Simulation summary

compound	symmetry	case	method	remark	result
Ga6N5P	P3m1	-	PBEsol	-	density of states within about 0.4 eV of the Fermi level 0.048 states/eV per atom; shear modulus (Hill average) 79.88 GPa; Young's modulus (Hill average) 204.8 GPa; elastic constant C11 265.9 GPa; elastic constant C12 109.7 GPa; elastic constant C13 87.21 GPa
Fe2Mo	P63/mmc	-	PBEsol	doubtful	density of states within about 0.4 eV of the Fermi level 1.220 states/eV per atom; spin polarisation near the Fermi level 9.69 %; largest spin moment on one atom 1.170 μB
CrOsO$_6$	#127	-	r2SCAN	-	density of states within about 0.4 eV of the Fermi level 0.419 states/eV per atom
Ti$_6$TaVC$_4$	#8	under 3 GPa	PBEsol	-	density of states within about 0.4 eV of the Fermi level 0.636 states/eV per atom
Mn2Fe2PdNi11	Amm2	+1% biaxial strain in the (100) plane	PBEsol	-	density of states within about 0.4 eV of the Fermi level 0.846 states/eV per atom; spin polarisation near the Fermi level -23.26 %; largest spin moment on one atom 3.307 μB; energy relative to the unstrained cell 1.689 meV/atom; mean in-plane stress, positive in tension 2.480 GPa
ordered W$_{0.5}$Mo$_{0.5}$N	#156	P3m1 ordering, 12% unlike pairs	PBE	-	density of states within about 0.4 eV of the Fermi level 0.385 states/eV per atom
PbSiGe$_2$	#115	P222 ordering	LDA	doubtful	density of states within about 0.4 eV of the Fermi level 0.155 states/eV per atom
L10 AuAg	-	-	r2SCAN	-	density of states within about 0.4 eV of the Fermi level 0.289 states/eV per atom
Ta5MoC3N3	P3m1	-1% uniaxial strain along [11-20]	LDA	-	density of states within about 0.4 eV of the Fermi level 0.341 states/eV per atom; energy relative to the unstrained cell 1.825 meV/atom; uniaxial stress, positive in tension -5.836 GPa
WTiSi2	Pm	+0.8% uniaxial strain along [100]	PBE	-	density of states within about 0.4 eV of the Fermi level 0.557 states/eV per atom
Li$_2$Pd$_3$SO$_8$	#166	-	r2SCAN	-	density of states within about 0.4 eV of the Fermi level 0.372 states/eV per atom
KRu$_2$S$_6$	#227	-	PW91	-	density of states within about 0.4 eV of the Fermi level 1.037 states/eV per atom
W$_6$CdSiSe$_6$	#174	-	GFN1-xTB (tight binding)	-	density of states within about 0.4 eV of the Fermi level 0.115 states/eV per atom
Ta2Nb3TiC6	Pm	-1.2% uniaxial strain along [010]	LDA	-	density of states within about 0.4 eV of the Fermi level 0.339 states/eV per atom
VW$_2$MoSi$_8$	#123	-	r2SCAN	-	density of states within about 0.4 eV of the Fermi level 0.206 states/eV per atom
Pb$_3$ZrPtS$_7$	#107	-	PBEsol	doubtful	density of states within about 0.4 eV of the Fermi level 0.244 states/eV per atom
ZrWMo$_2$Se$_2$Te$_6$	#6	under 2 GPa	PBE	-	density of states within about 0.4 eV of the Fermi level 0.433 states/eV per atom
Y$_2$CoGa$_8$	#123	+1.6% isotropic strain within the (110) plane	PBE	-	density of states within about 0.4 eV of the Fermi level 0.338 states/eV per atom
Mg10GeBi	C2	at 4.5 GPa	PBE+D3(BJ)	-	density of states within about 0.4 eV of the Fermi level 0.425 states/eV per atom
P$_2$TaNbO$_8$	#119	same cell size and shape as B$_2$TaNbO$_8$	PBE	-	density of states within about 0.4 eV of the Fermi level 0.368 states/eV per atom
RbCuF3	Pm-3m	-	PBEsol	-	density of states within about 0.4 eV of the Fermi level 0.347 states/eV per atom; shear modulus (Hill average) 35.80 GPa; Young's modulus (Hill average) 93.96 GPa; elastic constant C11 125.1 GPa; elastic constant C12 62.63 GPa; elastic constant C44 39.21 GPa
Fe$_2$Ni$_3$Zn	#123	-	vdW-DF2	-	density of states within about 0.4 eV of the Fermi level 0.636 states/eV per atom; spin polarisation near the Fermi level -39.42 %; largest spin moment on one atom 2.596 μB
ordered Zr$_{0.5}$Ti$_{0.5}$As	#187	P$\bar{6}$m2 ordering, 27% unlike pairs	PBE	-	density of states within about 0.4 eV of the Fermi level 0.424 states/eV per atom
Hf$_3$ZrTi$_2$N$_6$	#2	+0.8% isotropic strain within the (001) plane	PBEsol	doubtful: it relaxed to a cell whose proportions differ from the given one's by over 8%	density of states within about 0.4 eV of the Fermi level 0.364 states/eV per atom; energy relative to the unstrained cell 2.105 meV/atom; mean in-plane stress, positive in tension 3.768 GPa
W3SnS5Se3	P3m1	-4.5% uniaxial strain along [11-20]	PBE+D3(BJ)	-	density of states within about 0.4 eV of the Fermi level 0.174 states/eV per atom; energy relative to the unstrained cell 20.93 meV/atom; uniaxial stress, positive in tension -8.043 GPa
SrMnCO2	Pmmm	+2% uniaxial strain along [100]	PBEsol	-	density of states within about 0.4 eV of the Fermi level 0.390 states/eV per atom; largest spin moment on one atom 1.982 μB; energy relative to the unstrained cell 4.001 meV/atom; uniaxial stress, positive in tension 5.581 GPa
Ta$_3$CN$_2$	#12	uniaxial ε_[100] = +1%, ε$_⊥$ = 0	optB88-vdW	-	density of states within about 0.4 eV of the Fermi level 0.363 states/eV per atom
RuCoNi$_2$Si$_8$	#10	-2% isotropic strain within the (001) plane	PBEsol	-	density of states within about 0.4 eV of the Fermi level 0.250 states/eV per atom
ordered Si$_{1.5}$Ge$_{0.5}$C	#156	under 1.5 GPa	rev-vdW-DF2	-	density of states within about 0.4 eV of the Fermi level 0.240 states/eV per atom
antiperovskite Mn3GaC	Pm-3m	no spin	BLYP	-	density of states within about 0.4 eV of the Fermi level 1.536 states/eV per atom
Ta$_5$P$_6$	#193	-	PW91	-	density of states within about 0.4 eV of the Fermi level 0.419 states/eV per atom
VNb$_2$TaS$_8$	#65	-	PBE	-	density of states within about 0.4 eV of the Fermi level 0.567 states/eV per atom; spin polarisation near the Fermi level 15.36 %